Relaxed structures from a DFT study of CHCHCCH(O)CH2CH2CC adsorbed on Rh(100)

They can include metastable forms and reference structures, such as a clean host or a free molecule. Learned potentials proposed many of the starting structures, and made any amorphous part.

A slab (C8H7ORh80), relaxed in rev-vdW-DF2 with the first 48 atoms held:
96
Lattice="10.7803 0 0 0 10.7803 0 0 0 25" pbc="T T F"
Rh 0 0 6
Rh 2.695 0 6
Rh 5.39 0 6
Rh 8.085 0 6
Rh 0 2.695 6
Rh 2.695 2.695 6
Rh 5.39 2.695 6
Rh 8.085 2.695 6
Rh 0 5.39 6
Rh 2.695 5.39 6
Rh 5.39 5.39 6
Rh 8.085 5.39 6
Rh 0 8.085 6
Rh 2.695 8.085 6
Rh 5.39 8.085 6
Rh 8.085 8.085 6
Rh 1.347 1.347 7.906
Rh 4.043 1.347 7.906
Rh 6.738 1.347 7.906
Rh 9.433 1.347 7.906
Rh 1.347 4.043 7.906
Rh 4.043 4.043 7.906
Rh 6.738 4.043 7.906
Rh 9.433 4.043 7.906
Rh 1.347 6.738 7.906
Rh 4.043 6.738 7.906
Rh 6.738 6.738 7.906
Rh 9.433 6.738 7.906
Rh 1.347 9.433 7.906
Rh 4.043 9.433 7.906
Rh 6.738 9.433 7.906
Rh 9.433 9.433 7.906
Rh 0 0 9.811
Rh 2.695 0 9.811
Rh 5.39 0 9.811
Rh 8.085 0 9.811
Rh 0 2.695 9.811
Rh 2.695 2.695 9.811
Rh 5.39 2.695 9.811
Rh 8.085 2.695 9.811
Rh 0 5.39 9.811
Rh 2.695 5.39 9.811
Rh 5.39 5.39 9.811
Rh 8.085 5.39 9.811
Rh 0 8.085 9.811
Rh 2.695 8.085 9.811
Rh 5.39 8.085 9.811
Rh 8.085 8.085 9.811
Rh 1.35 1.328 11.731
Rh 4.045 1.337 11.722
Rh 6.758 1.361 11.74
Rh 1.349 4.029 11.728
Rh 4.029 4.042 11.728
Rh 6.724 4.043 11.734
Rh 9.429 4.046 11.724
Rh 1.348 6.737 11.702
Rh 4.039 6.737 11.722
Rh 6.737 6.727 11.735
Rh 9.41 6.737 11.723
Rh 1.352 9.426 11.738
Rh 4.042 9.431 11.72
Rh 6.737 9.433 11.723
Rh 9.437 9.436 11.736
Rh 9.445 1.37 11.758
Rh 5.387 2.681 13.535
Rh 5.372 5.395 13.54
Rh 5.388 8.094 13.547
Rh 8.059 8.101 13.548
Rh 5.387 10.778 13.547
Rh 8.072 2.648 13.644
Rh 2.702 2.676 13.604
Rh 8.051 5.438 13.599
Rh 10.741 5.423 13.642
Rh 2.719 8.07 13.623
Rh 0.002 10.759 13.558
Rh 2.708 10.774 13.551
Rh 8.081 10.772 13.556
Rh 10.762 2.639 13.654
Rh 10.728 8.081 13.672
Rh 2.727 5.342 13.782
C 1.569 6.784 14.614
C 10.624 4.055 15.123
C 2.383 3.902 15.204
O 8.202 4.079 15.169
C 0.339 6.745 15.225
C 1.061 3.497 15.617
H 3.178 3.786 15.958
C 9.39 4.226 15.97
H 8.536 6.194 16.152
H 0.995 2.837 16.497
C 10.628 6.458 16.609
H 9.353 3.426 16.738
C 9.336 5.627 16.661
H 10.45 7.414 17.131
H 0.663 5.948 17.155
H 9.026 5.505 17.71

A slab (C8H7ORh80), relaxed in rev-vdW-DF2 with the first 48 atoms held:
96
Lattice="10.7803 0 0 0 10.7803 0 0 0 25" pbc="T T F"
Rh 0 0 6
Rh 2.695 0 6
Rh 5.39 0 6
Rh 8.085 0 6
Rh 0 2.695 6
Rh 2.695 2.695 6
Rh 5.39 2.695 6
Rh 8.085 2.695 6
Rh 0 5.39 6
Rh 2.695 5.39 6
Rh 5.39 5.39 6
Rh 8.085 5.39 6
Rh 0 8.085 6
Rh 2.695 8.085 6
Rh 5.39 8.085 6
Rh 8.085 8.085 6
Rh 1.347 1.347 7.906
Rh 4.043 1.347 7.906
Rh 6.738 1.347 7.906
Rh 9.433 1.347 7.906
Rh 1.347 4.043 7.906
Rh 4.043 4.043 7.906
Rh 6.738 4.043 7.906
Rh 9.433 4.043 7.906
Rh 1.347 6.738 7.906
Rh 4.043 6.738 7.906
Rh 6.738 6.738 7.906
Rh 9.433 6.738 7.906
Rh 1.347 9.433 7.906
Rh 4.043 9.433 7.906
Rh 6.738 9.433 7.906
Rh 9.433 9.433 7.906
Rh 0 0 9.811
Rh 2.695 0 9.811
Rh 5.39 0 9.811
Rh 8.085 0 9.811
Rh 0 2.695 9.811
Rh 2.695 2.695 9.811
Rh 5.39 2.695 9.811
Rh 8.085 2.695 9.811
Rh 0 5.39 9.811
Rh 2.695 5.39 9.811
Rh 5.39 5.39 9.811
Rh 8.085 5.39 9.811
Rh 0 8.085 9.811
Rh 2.695 8.085 9.811
Rh 5.39 8.085 9.811
Rh 8.085 8.085 9.811
Rh 1.349 1.347 11.732
Rh 6.744 1.352 11.723
Rh 9.429 1.373 11.714
Rh 1.35 4.05 11.725
Rh 4.064 4.024 11.748
Rh 9.419 4.041 11.745
Rh 6.744 4.054 11.739
Rh 1.342 6.744 11.732
Rh 4.04 6.738 11.731
Rh 6.744 6.747 11.735
Rh 9.433 6.744 11.732
Rh 1.341 9.419 11.729
Rh 4.019 9.423 11.723
Rh 6.722 9.419 11.719
Rh 9.427 9.428 11.696
Rh 4.06 1.344 11.752
Rh 2.667 -0.001 13.546
Rh 0.018 2.721 13.543
Rh 5.384 5.387 13.541
Rh 8.093 5.406 13.548
Rh 5.318 0.01 13.599
Rh 8.087 0.028 13.637
Rh 10.773 0.042 13.616
Rh 2.692 2.699 13.557
Rh 8.142 2.708 13.625
Rh 0.008 5.401 13.553
Rh 2.695 5.392 13.55
Rh 2.688 8.077 13.555
Rh 5.367 8.067 13.615
Rh 10.755 8.09 13.642
Rh 5.377 2.708 13.657
Rh 8.068 8.066 13.79
C 9.467 9.299 14.672
C 6.671 0.059 15.093
O 6.84 2.479 15.226
C 6.628 8.305 15.205
C 9.449 10.574 15.19
C 6.142 9.603 15.583
C 6.798 1.26 15.984
H 6.535 7.504 15.954
H 9.88 1.64 16.074
C 9.388 0.7 16.379
H 5.453 9.655 16.441
H 5.894 1.338 16.626
C 7.987 1.047 16.952
H 9.998 0.275 17.196
H 7.663 0.228 17.616
H 8.095 1.946 17.58

A slab (C8H7ORh80), relaxed in rev-vdW-DF2 with the first 48 atoms held:
96
Lattice="10.7803 0 0 0 10.7803 0 0 0 25" pbc="T T F"
Rh 0 0 6
Rh 2.695 0 6
Rh 5.39 0 6
Rh 8.085 0 6
Rh 0 2.695 6
Rh 2.695 2.695 6
Rh 5.39 2.695 6
Rh 8.085 2.695 6
Rh 0 5.39 6
Rh 2.695 5.39 6
Rh 5.39 5.39 6
Rh 8.085 5.39 6
Rh 0 8.085 6
Rh 2.695 8.085 6
Rh 5.39 8.085 6
Rh 8.085 8.085 6
Rh 1.347 1.347 7.906
Rh 4.043 1.347 7.906
Rh 6.738 1.347 7.906
Rh 9.433 1.347 7.906
Rh 1.347 4.043 7.906
Rh 4.043 4.043 7.906
Rh 6.738 4.043 7.906
Rh 9.433 4.043 7.906
Rh 1.347 6.738 7.906
Rh 4.043 6.738 7.906
Rh 6.738 6.738 7.906
Rh 9.433 6.738 7.906
Rh 1.347 9.433 7.906
Rh 4.043 9.433 7.906
Rh 6.738 9.433 7.906
Rh 9.433 9.433 7.906
Rh 0 0 9.811
Rh 2.695 0 9.811
Rh 5.39 0 9.811
Rh 8.085 0 9.811
Rh 0 2.695 9.811
Rh 2.695 2.695 9.811
Rh 5.39 2.695 9.811
Rh 8.085 2.695 9.811
Rh 0 5.39 9.811
Rh 2.695 5.39 9.811
Rh 5.39 5.39 9.811
Rh 8.085 5.39 9.811
Rh 0 8.085 9.811
Rh 2.695 8.085 9.811
Rh 5.39 8.085 9.811
Rh 8.085 8.085 9.811
Rh 1.348 1.344 11.724
Rh 6.741 1.349 11.729
Rh 9.434 1.344 11.733
Rh 4.039 1.353 11.728
Rh 1.345 4.034 11.726
Rh 4.021 4.046 11.741
Rh 6.713 4.032 11.719
Rh 9.428 4.034 11.726
Rh 1.342 6.74 11.712
Rh 4.05 6.74 11.733
Rh 9.429 6.744 11.722
Rh 1.338 9.424 11.738
Rh 4.06 9.442 11.702
Rh 6.763 9.41 11.749
Rh 9.434 9.435 11.724
Rh 6.75 6.728 11.751
Rh 0.008 0.01 13.537
Rh 2.709 0.006 13.543
Rh 5.391 10.779 13.547
Rh 8.079 10.769 13.541
Rh 2.672 2.671 13.557
Rh 5.373 2.687 13.551
Rh 8.036 2.672 13.636
Rh 10.757 2.684 13.64
Rh 5.367 5.381 13.553
Rh 8.025 5.381 13.589
Rh 2.76 8.139 13.611
Rh 5.402 8.092 13.552
Rh 8.067 8.081 13.647
Rh 0.005 5.343 13.679
Rh 2.68 5.34 13.693
Rh 0.034 8.141 13.719
C 1.468 6.992 14.528
C 9.351 5.372 15.121
C 9.423 2.849 15.161
C 1.333 5.819 15.226
O 9.379 7.812 15.248
C 8.88 4.103 15.595
H 9.379 2.013 15.874
C 9.372 6.588 16.014
H 8.199 4.099 16.463
C 0.953 5.6 16.647
H 8.43 6.613 16.598
H 0.68 4.547 16.814
C 10.568 6.556 17.013
H 0.168 7.587 17.085
H 1.813 5.825 17.302
H 10.187 6.275 18.007
